With OFR2, we obtain for Mo (Im3̄m) (under biaxial strain of -0.8% in the (111) plane) a resistivity–mean free path product in the basal plane of 5.927 10⁻¹⁶ Ω m², a ρ0 × λ (∥ c) of 5.961 10⁻¹⁶ Ω m², an energy relative to the unstrained structure of 3.086 meV per atom and a mean in-plane stress σ∥ (positive = tensile) of -3.628 GPa. With r2SCAN, we obtain for RuIn₂ intermetallic (P4/mmm) a resistivity–mean free path product in the basal plane of 10.97 10⁻¹⁶ Ω m² and a ρ0 × λ (∥ c) of 14.79 10⁻¹⁶ Ω m².